Computed values

According to RPBE//r²SCAN+rVV10, the reaction O-H* + TaCl5 → O-TaCl4* + HCl (first ligand exchange) on amorphous HfO2 with 6.7 OH/nm² (1.19 nm² supercell) (remark: r2SCAN+rVV10 missed its lab check on barriers; a higher saddle may lie on the way; one patch of a glass that a learned potential made; the saddle covers only a later part of the step; the saddle covers only part of the step; the saddle may be that of another motion) has a reverse barrier (largest rise from a minimum to a saddle) of 0.45 eV.

At the RPBE//r²SCAN+rVV10 level, the reaction ZnEt2 → ZnEt* + Et* (dissociative adsorption) on monolayer MoS2, with one top S in 16 missing (1.40 nm² supercell) (remark: r2SCAN+rVV10 missed its lab check on barriers; a structure isn't fully relaxed) shows a reverse barrier of -0.03 eV.

According to rev-vdW-DF2//r²SCAN+rVV10, the etch step ClF3(g) → ClF2 (on 1 In and 1 O) + F (on 2 In) (ClF3 breaking its Cl-F bond) on bare bixbyite In2O3(111) (1.78 nm² cell) (remark: not checked against measurements; a lower path may exist) has a reverse barrier of 2.08 eV.

At the rev-vdW-DF2//r²SCAN+rVV10 level, the reaction AsH3(g) → AsH2* + H* (dissociative adsorption; AsH2 goes to the Al rest atom and H to the Al adatom) at an adatom and the nearest rest atom (bare Al and bare Al) on clean AlN(0001)-2×2 with Al adatoms (1.00 nm² cell) (remark: r2SCAN+rVV10 missed its lab check on barriers; one fragment hasn't reached its own site; other bonds change too) shows a reverse barrier of 1.47 eV.

At the r²SCAN+rVV10 level, the reaction N-H* + VCl4 → N-VCl3* + HCl (first ligand exchange) on β-Si3N4(0001) with 6.0 NH2 and 6.0 NH per nm² (1.50 nm² cell) (remark: this method missed its lab check on barriers; a lower path may exist; other bonds change too) shows a reverse barrier (from the adsorbed products) of 1.12 eV.

According to r²SCAN+rVV10, the etch step CH3F(g) → CH3 (on 1 O) + F (on 1 Ti), with the surface's Ti-O parted (CH3F breaking its C-F bond) on bare anatase TiO2(001) (1.28 nm² supercell) (remark: not checked against measurements; a higher saddle may lie on the way; the saddle covers only a later part of the step; the saddle covers only part of the step; the surface is metastable, as it has a lower form) has a reverse barrier of 3.11 eV.

According to RPBE//r²SCAN+rVV10, the etch step (*O)2Si(OH)2 + HCl(g) + H2O(g) → (*O)2SiCl(OH) + H2O(g) + H2O(g) (HCl replacing OH, with H2O as the proton's relay) on SiO2(0001) (α-quartz) with a surface hydroxyl density of 9.7 nm⁻² in the form of geminal silanols (1.44 nm² supercell) (remark: r2SCAN+rVV10 missed its lab check on barriers; a higher saddle may lie on the way; the saddle covers only a later part of the step; the saddle covers only part of the step) has a reverse barrier (from the adsorbed products) of 0.74 eV.

At the HSE level, a Si dangling-bond site (neighbours: two O, one Ge) near the SiO2-on-Ge(001) interface (1.1 Å into the amorphous SiO2 from interface 2, total charge +1, reaction: Si-H → bare Si + H in a nearby bond) (remark: one path at one site in one model; a route with other bond changes is lower; the climb out of an intermediate well exceeds this barrier; more than one step, with one saddle converged; this method missed its lab check) shows a reverse barrier of 0.29 eV.